Calculated properties

compound  symmetry  system  theory  remark  result
the gas-phase ion-pair formation e⁻ + CI → C⁺ + I⁻ + e⁻  -  -  r2SCAN-D4//ωB97X-D3(BJ)  not checked against measurements  thermochemical reaction threshold ΔE(0 K) 11.55 eV
(133) twin boundary in C54 TiSi2  -  a < b < c  PBEsol  not checked against measurements  work of separation of the interface 3.94 J/m2
(010)-oriented monoclinic HfO2 between two (001)-oriented TiN electrodes with O added at an areal density of 3.7 nm⁻²  -  N atom (bonded to 4 Ti at 1.98 to 2.19 Å and 1 La at 2.50 Å; bonded to the added La; in the electrode's outer plane) at La on Ti's site (0.5 Å outside the electrode's outer plane) in a stack  PBEsol ΔSCF on r2SCAN geometries  atoms' shifts narrowly missed their lab check; one small model of the interface  EB(N 1s) relative to EF, calibrated to one measured peak 396.41 eV; N 1s XPS peak shift on the binding-energy scale, measured from the mean position inside the defect-free electrode -0.97 eV; initial-state N 1s CLS vs. the mean electrode-interior line without the defect -0.91 eV; screening term of ΔBE(N 1s) vs. avg. BE inside the electrode without the defect -0.06 eV
Cu  Fm-3m  freestanding 1.24-nm-thick (111)-oriented thin film, slab of 6 atomic layers, ordered N adlayer (9 atoms/nm²) on the top surface  PBEsol on rescaled r2SCAN geometries  -  largest atomic moment, m_max 0.00 Bohr magnetons
alpha-quartz SiO2  -  Sn(Si)-Cu(i) pair, charge +1, atom: Sn with 4 O at 1.89 to 1.99 Å, part of the defect  r2SCAN ΔSCF  such values missed their lab check, which had only other elements  Sn 3d core-level shift with respect to Sn_Si in the 0 charge state 1.09 eV; Sn 3d BE shift due to initial-state effects, relative to the Sn-on-Si defect at q = 0 1.23 eV; Sn 3d XPS shift due to final-state effects (referenced to tin substituting for silicon in the 0 charge state) -0.14 eV
sixfold-coordinated site on GaF3(01-12)  -  reaction Ga* + 3 F* + 2 Al(CH3)3(g) → Ga vacancy + GaF(CH3)2(g) + 2 AlF(CH3)2(g) at a top Ga atom (originally bonded to 6 F), cell area 2.01 nm²  rev-vdW-DF2//r2SCAN+rVV10  r2SCAN+rVV10 missed its lab check on which materials etch  overall ΔE per removed atom 0.90 eV
diamond cubic Si  Fd-3m  As on Si's site next to a vacancy of Si, charge 0, spin 1/2, about Cs symmetry, nucleus: As with 3 Si at 2.40 to 2.41 Å, part of the defect, 3.75 Å from the atom with the most spin  HSE06  the isotropic part lacks core polarization; in a test radical the isotropic part was over 25% off the all-electron value  arsenic-75 hyperfine tensor eigenvalue with the smallest absolute value 49.9 MHz; arsenic-75 hyperfine tensor eigenvalue with the middle absolute value 51.1 MHz; arsenic-75 hyperfine tensor eigenvalue with the largest absolute value 54.8 MHz
missing O atom near the interface of amorphous Al2O3 with amorphous InGaZnO4  -  d = 3.1 Å from interface 2 into a-Al2O3, local coordination 3 × Al, EF = EV (a-InGaZnO4), μ ref. O2 molecule  HSE06  one site in one model; not converged with the cell's size; a lower structure may be missing; not checked against measurements  defect formation energy in charge state +2 -2.13 eV
superlattice of alternating rutile TiO2 and SiO2 layers in the (110) orientation  -  1 and 1 cation planes in turn, stress-free, space group Pmm2, the ideal rutile cell's axes a ≤ b  PBEsol on r2SCAN+rVV10 geometries  not checked against measurements  mean Z*aa(Ti) 5.26 e; ⟨Z*bb⟩ of Ti 5.26 e; site-averaged BEC of Ti along c 7.21 e; mean Z*aa(Si) 4.50 e; ⟨Z*bb⟩ of Si 4.50 e; site-averaged BEC of Si along c 4.20 e
hydroxylated (-111) surface of monoclinic ZrO2, with 4.5 bridging OH groups per nm²  -  reaction O-H* + MoCl5 → O-MoCl4* + HCl at a full inhibitor layer of butylphosphonic acid (bound by BuPO3H2 + OH* → PC4H10O3* + H2O; 4.5 per nm²), less one molecule per cell,, 1.33 nm² periodic slab, gas held at 10 Pa  transition-state theory on HSE06-D3(BJ)//r2SCAN+rVV10  not checked against measurements; a surface atom is drawn up, over an unknown barrier; an unconfirmed saddle; other bonds change too; the reference layer relaxed to a lower form; the separated products may be too high; with estimated vibrations  log10 of net reaction events per site per second at 250 °C, disregarding competing reactions -6.9; log10 of net reaction events per site per second at 400 °C, disregarding competing reactions -5.5; log10 of net reaction events per site per second at 550 °C, disregarding competing reactions -4.5
adsorbate-free W (110) facet  -  C atom (in C2H6N; bonded to 3 H and N; one of 2 alike) of the adsorbed product of the step Ti(NMe2)4 → Ti(NMe2)3* + NMe2*, adsorption density 0.88 nm⁻²  PBEsol ΔSCF on r2SCAN+rVV10 geometries  its lab check passed, but had no case like this; the product may have lower forms  EB(C 1s) (EF = 0, calibrated to one experimental line) 285.28 eV
gaseous BMe(OCH2CF3)  -  name: methyl(2,2,2-trifluoroethoxo)boron  ωB97M-V//ωB97X-D3(BJ)  not checked against measurements  adiabatic electron affinity EA_ad 0.62 eV
bare (0001) face of ruthenium  -  reaction NH3 → NH2* + H*, supercell area of 1.01 nm²  r2SCAN+rVV10  -  q_Bader of the reacting Ru atom at the transition state 0.10 e; q_Bader of the reacting N atom at the transition state -1.05 e; q_Bader of the reacting H atom at the transition state 0.12 e
Hf  P63/mmc  glide on (10-10) with slip vector 1/3[-12-10], 3% tensile strain normal to the plane, including the work done against the constant normal stress  r2SCAN  not checked against measurements  unstable stacking energy, atoms relaxed only perpendicular to the fault plane 297 mJ/m²; position of the unstable stacking fault as a fraction of the slip vector (normal relaxation only) 0.36; theoretical shear strength from the maximum slope of the γ-surface slip path, with relaxation only perpendicular to the slip plane 3.89 GPa
amorphous phase of In-Ga-Zn-O with 2:2:1 cation stoichiometry  -  O atom (bonded to 2 In and 1 Ga; to 1 In, 1 Ga and 1 Zn without the defect; 3.09 Å from the defect) at interstitial H (charge -1; as a hydroxyl; nearest metals Zn at 2.5 Å, In at 2.7 Å, In at 2.8 Å, Ga at 2.9 Å and Zn at 2.9 Å)  LAK on r2SCAN geometries  such values missed their lab check; a learned potential made the glass; it may ionize in a larger cell; metals trap two of the electrons, and in HSE06 such forms are almost never as stable as charge +1; includes a lasting rearrangement of the glass; the sign means little, as η is near 1  C_Q(¹⁷O) -3.08 MHz
the gas-phase reaction [In(SiMe3)3]2 → 2 In(SiMe3)3  -  -  PBE0-D3(BJ)  not checked against measurements  enthalpy of dissociation at 298 K 110.5 kJ mol⁻¹; ΔS of reaction at T = 298 K and p = 1 bar 307 J/(mol K)
CO adsorbed on Si-terminated Mo3Si(110)  -  -  RPBE//rev-vdW-DF2  the same calculation in rev-vdW-DF2 missed its lab check  ΔE_ads (negative for stable adsorption) -1.30 eV; energy of formation from CH4(g), H2O(g) and H2(g) 1.42 eV
chlorinated monoclinic HfO2(-111), with 9.2 Cl per nm²  -  reaction Hf* + 4 Cl* + CH3OH(g) → Hf vacancy + HfCl3(OCH3)(g) + HCl(g) at a top Hf atom (originally bonded to 4 O and 3 Cl), 1.31 nm² cell  HSE06-D3(BJ)//r2SCAN+rVV10  r2SCAN+rVV10 missed its lab check on which materials etch; includes the strain of a crowded layer; may include a rearrangement of the surface  overall ΔE per removed atom 1.95 eV
the gas-phase reaction In(NMe2)2(OH) → In(NMe2)(OH) + NMe2  -  -  a collision-limit estimate on PBE0-D3(BJ)  not checked against measurements  log10(k∞,max/s⁻¹) at 200 °C -3.0; log10(k∞,max/s⁻¹) at 300 °C 1.0; log10(k∞,max/s⁻¹) at 400 °C 3.7
aqueous Si-O scission with OH⁻ as the etching species (SiF3-OSiF3 cluster for SiO2)  -  3 additional explicit H₂O, etchant at 1 mol L⁻¹, associative reaction path  ωB97M-V/C-PCM//B3LYP-D4  this method missed its lab check; no saddle was found, so a constrained structure stands in for it; in ωB97M-V/SMD it lies below a neighboring minimum, so is no barrier from that side  ΔG_TS1 relative to the sum of the isolated reactants (Si–O bond making, T = 25 °C) 39.8 kJ mol⁻¹
hcp Co  P63/mmc  Ta migration by the vacancy mechanism, path: the lowest for long-range travel, on Co's site, paired with a vacancy of Co  PBEsol  -  migration barrier 1.21 eV
Tc + Cs system (two neutral atoms in free space)  -  Φ = V/VC, with VC the bare-nucleus Coulomb repulsion, lowest electronic state found  scalar-relativistic r2SCAN  not checked against measurements; r2SCAN's free Tc atom has a configuration that isn't the lowest in CCSD(T)  screening function φ(1.1 Å) 0.00576; screening function φ(1.2 Å) 0.00415; screening function φ(1.3 Å) 0.00297; screening function φ(1.4 Å) 0.00210; screening function φ(1.5 Å) 0.00147; screening function φ(1.6 Å) 0.00102
amorphous Al2O3 with 7.2 F per nm²  -  inhibitor layer of (dimethylamino)trimethylsilane (bound by SiMe3(NMe2) → SiMe3(NMe2)*), 1.11 nm² cell  r2SCAN+rVV10  this method missed its lab check on layers' densities and losses; one more molecule would fit; one patch of a glass that a learned potential made; the slab has a lower form  saturation density of molecules, until sites are exhausted or further molecules bind over 0.5 eV more weakly than the first 0.9 molecules per nm²
4H-SiC  P63mc  As(Si)-V(C) pair, ground-state configuration in each charge state  HSE06  not checked against measurements  relaxation volume ΔV_rel of the -1 charge state, Fermi energy at the valence band edge 1.1 Å^3; relaxation volume in charge state -1 with the Fermi level at the conduction band minimum 0.7 Å^3; strain derivative of the defect formation energy, dE_f/dε, for biaxial tension in the (001) plane, q = -1, EF at the VBM 59 meV/%; rate of change of the formation energy with uniaxial-stress tensile strain along [100], q = -1, Fermi energy at the valence band edge, lowest value over orientations -91 meV/%; max ∂E_form/∂ε for [100] uniaxial stress, tension positive, maximum taken over orientations, charge state q = -1, εF = VBM 139 meV/%